First-principles data

(100) surface of TiN, initially bare, with 5.6 fluorine atoms added per square nanometer, recoil ejection of TiF from the surface, single 8.993 eV recoil event, entire TiF fragment knocked perpendicularly away from the surface, initially held by 5 Ti–N bonds with its Ti atom 1.79 Å lower than the highest atom, lateral cell area 0.71 nm², 0 K by r²SCAN molecular dynamics -> force pulling the TiF back (at 10.15 fs) 2.76 eV/Å, force pulling the TiF back (at 21.66 fs) 4.40 eV/Å, force pulling the TiF back (at 34.67 fs) 3.96 eV/Å, force pulling the TiF back (at 50.7 fs) 2.35 eV/Å, force pulling the TiF back (at 70.35 fs) 0.87 eV/Å, force pulling the TiF back (at 95.61 fs) 0.67 eV/Å